Calculated properties

At the PBE level, Cr2Si2Tb (I4/mmm, no. 139) shows a density of 6.45 g/cm³, an energy above competing phases of 57 meV/atom and a states at Fermi level of 0.35 per eV per atom.